First-principles data

| Compound | Space group | Theory | Result |
|---|---|---|---|
| Ta6Cu3Pd | Amm2 | r²SCAN | ρ 14.44 g/cm³; mean nearest-neighbour (NN) spacing 2.712 Å; a-axis length 4.631 Å; lattice parameter b 4.631 Å; c lattice constant 14.83 Å; mean bond length at the Pd site for 14-fold coordination 2.897 Å |
| Hf5ZrP2As2 | Amm2 | r²SCAN | ρ 10.15 g/cm³; mean nearest-neighbour (NN) spacing 2.579 Å; a-axis length 9.033 Å; lattice parameter b 3.556 Å; c lattice constant 12.18 Å; mean bond length at the Hf site for 4-fold coordination 2.659 Å |
| CsPbInBr6 | P312 | GGA-PBEsol | ρ 4.160 g/cm³; mean nearest-neighbour (NN) spacing 2.824 Å; a-axis length 7.438 Å; c lattice constant 7.785 Å; average distance from Br to the nearest atom 2.689 Å |
| Y6PbGe3Si4 | P1 | r²SCAN | ρ 5.731 g/cm³; mean nearest-neighbour (NN) spacing 2.654 Å; a-axis length 5.805 Å; lattice parameter b 7.467 Å; c lattice constant 8.266 Å; mean bond length at the Ge site for 9-fold coordination 3.028 Å |
| Sn6CuAg5 | R-3 | r²SCAN | ρ 8.108 g/cm³; mean nearest-neighbour (NN) spacing 2.737 Å; a-axis length 7.500 Å; c lattice constant 16.59 Å; mean bond length at the Cu site for 8-fold coordination 2.730 Å; mean bond length at the Ag site for 8-fold coordination 2.857 Å |
| Ba3SrNi2H8 | Amm2 | HSE | ρ 4.514 g/cm³; mean nearest-neighbour (NN) spacing 2.082 Å; a-axis length 5.609 Å; lattice parameter b 5.605 Å; c lattice constant 14.63 Å; mean bond length at the Sr site for 8-fold coordination 2.649 Å |
| FeCuSbAsO6 | R3 | GGA-PBEsol | ρ 5.854 g/cm³; mean nearest-neighbour (NN) spacing 1.896 Å; a-axis length 5.385 Å; c lattice constant 13.96 Å; mean bond length at the As site for 3-fold coordination 1.878 Å; mean bond length at the Sb site for 3-fold coordination 2.130 Å |
| Zr3TiAu4In8 | I4/mmm | r²SCAN | ρ 10.39 g/cm³; mean nearest-neighbour (NN) spacing 3.009 Å; a-axis length 8.775 Å; c lattice constant 8.419 Å; mean bond length at the Ti site for 12-fold coordination 3.032 Å; mean bond length at the Zr site for 12-fold coordination 3.071 Å |
| SrCa3Pt2Pd | R3m | r²SCAN | ρ 6.689 g/cm³; mean nearest-neighbour (NN) spacing 2.992 Å; a-axis length 4.949 Å; c lattice constant 24.73 Å; mean bond length at the Ca site for 5-fold coordination 3.031 Å; mean bond length at the Sr site for 5-fold coordination 3.112 Å |
| Zr3SiS8 | P-3m1 | r2SCAN+D3(BJ) | ρ 3.567 g/cm³; mean nearest-neighbour (NN) spacing 2.434 Å; a-axis length 7.202 Å; c lattice constant 5.786 Å; mean bond length at the Si site for 6-fold coordination 2.354 Å; mean bond length at the Zr site for 6-fold coordination 2.559 Å |
| Na2AgAsS4 | Pmn21 | r²SCAN | ρ 2.983 g/cm³; mean nearest-neighbour (NN) spacing 2.354 Å; a-axis length 7.866 Å; lattice parameter b 7.444 Å; c lattice constant 6.787 Å; mean bond length at the Ag site for 4-fold coordination 2.575 Å |
| Ag3Au5Al6 | Amm2 | GGA-PBEsol | ρ 10.77 g/cm³; mean nearest-neighbour (NN) spacing 2.649 Å; a-axis length 4.861 Å; lattice parameter b 4.860 Å; c lattice constant 19.19 Å; mean bond length at the Au site for 10-fold coordination 2.791 Å |
| Rh5PtNi2 | Cm | r²SCAN | ρ 12.86 g/cm³; mean nearest-neighbour (NN) spacing 2.631 Å; a-axis length 17.45 Å; lattice parameter b 2.674 Å; c lattice constant 4.596 Å; conventional unit cell angle β 95.05 ° |
| Ti5VPb2O | Cm | r²SCAN | ρ 8.196 g/cm³; mean nearest-neighbour (NN) spacing 2.263 Å; a-axis length 10.05 Å; lattice parameter b 6.114 Å; c lattice constant 4.752 Å; conventional unit cell angle β 91.81 ° |
| Se8TeO3 | C2 | rev-vdW-DF2 | ρ 4.843 g/cm³; mean nearest-neighbour (NN) spacing 2.046 Å; a-axis length 9.092 Å; lattice parameter b 8.956 Å; c lattice constant 6.807 Å; conventional unit cell angle β 92.89 ° |
| WTaMoRu5 | Cm | GGA-PBEsol | ρ 13.93 g/cm³; mean nearest-neighbour (NN) spacing 2.602 Å; a-axis length 8.834 Å; lattice parameter b 5.555 Å; c lattice constant 6.444 Å; conventional unit cell angle β 133.2 ° |
| Nb2V3W3 | Cmmm | r²SCAN | ρ 11.97 g/cm³; mean nearest-neighbour (NN) spacing 2.680 Å; a-axis length 8.710 Å; lattice parameter b 9.007 Å; c lattice constant 3.148 Å; mean bond length at the V site for 8-fold coordination 2.714 Å |
| La2Y2SnGeO | Cmcm | r²SCAN | ρ 6.117 g/cm³; mean nearest-neighbour (NN) spacing 2.739 Å; a-axis length 6.546 Å; lattice parameter b 16.78 Å; c lattice constant 6.554 Å; mean bond length at the Sn site for 9-fold coordination 3.285 Å |
| Zr4FeRu3Co16 | P-43m | r²SCAN | ρ 8.948 g/cm³; mean nearest-neighbour (NN) spacing 2.516 Å; a-axis length 6.763 Å; mean bond length at the Fe site for 16-fold coordination 2.835 Å; mean bond length at the Ru site for 16-fold coordination 2.836 Å |
| SnAg2InBi | P3m1 | r²SCAN | ρ 8.572 g/cm³; mean nearest-neighbour (NN) spacing 2.868 Å; a-axis length 4.652 Å; c lattice constant 13.61 Å; mean bond length at the Ag site for 5-fold coordination 2.852 Å |
| SnSiGe4C2 | Pm | r²SCAN | ρ 5.741 g/cm³; mean nearest-neighbour (NN) spacing 2.085 Å; a-axis length 5.521 Å; lattice parameter b 2.733 Å; c lattice constant 8.848 Å; conventional unit cell angle β 92.12 ° |
| FrAgSnCl4F2 | C2 | HSE | ρ 3.734 g/cm³; mean nearest-neighbour (NN) spacing 2.369 Å; a-axis length 6.295 Å; c lattice constant 7.298 Å; conventional unit cell angle β 100.5 °; average distance from F to the nearest atom 1.970 Å |
| FeCoNi5Pt | Immm | r²SCAN | ρ 10.87 g/cm³; mean nearest-neighbour (NN) spacing 2.534 Å; a-axis length 5.068 Å; lattice parameter b 5.079 Å; c lattice constant 7.163 Å; mean bond length at the Pt site for 12-fold coordination 2.535 Å |
| Sr3CaY2O6 | Cm | r²SCAN | ρ 5.228 g/cm³; mean nearest-neighbour (NN) spacing 2.413 Å; a-axis length 18.38 Å; lattice parameter b 3.487 Å; c lattice constant 6.053 Å; conventional unit cell angle β 109.2 ° |
| Al2Nb2C3 | C2/m | r²SCAN | ρ 5.596 g/cm³; mean nearest-neighbour (NN) spacing 2.115 Å; a-axis length 9.940 Å; lattice parameter b 3.122 Å; c lattice constant 5.322 Å; conventional unit cell angle β 97.63 ° |
| MgAg2Zn6 | C2/m | GGA-PBEsol | ρ 7.753 g/cm³; mean nearest-neighbour (NN) spacing 2.666 Å; a-axis length 8.784 Å; lattice parameter b 3.926 Å; c lattice constant 8.241 Å; conventional unit cell angle β 107.7 ° |
| Ba2Sr2HfTiS8 | Amm2 | HSE | ρ 4.358 g/cm³; mean nearest-neighbour (NN) spacing 2.590 Å; a-axis length 6.798 Å; lattice parameter b 6.800 Å; c lattice constant 15.38 Å; mean bond length at the Ti site for 6-fold coordination 2.392 Å |
| Co2PtNi6 | C2/m | GGA-PBEsol | ρ 11.17 g/cm³; mean nearest-neighbour (NN) spacing 2.438 Å; mean bond length at the Pt site for 12-fold coordination 2.533 Å |
| RuRhCo2Ni | Cm | r²SCAN | ρ 10.41 g/cm³; mean nearest-neighbour (NN) spacing 2.526 Å; a-axis length 8.055 Å; lattice parameter b 3.669 Å; c lattice constant 5.697 Å; conventional unit cell angle β 133.9 ° |
| Ti4Fe4Co3IrIn4 | P-43m | r²SCAN | ρ 9.282 g/cm³; mean nearest-neighbour (NN) spacing 2.601 Å; a-axis length 6.059 Å; mean bond length at the Ir site for 8-fold coordination 2.658 Å; mean bond length at the Co site for 8-fold coordination 2.612 Å |
| Ti3V2Al | Cmmm | r²SCAN | ρ 4.879 g/cm³; mean nearest-neighbour (NN) spacing 2.627 Å; a-axis length 4.540 Å; lattice parameter b 12.73 Å; c lattice constant 3.210 Å; mean bond length at the V site for 8-fold coordination 2.696 Å |
| Ba2Mg4SbAsBi2 | Cm | HSE | ρ 5.155 g/cm³; mean nearest-neighbour (NN) spacing 2.946 Å; a-axis length 18.20 Å; lattice parameter b 4.755 Å; c lattice constant 8.229 Å; conventional unit cell angle β 116.8 ° |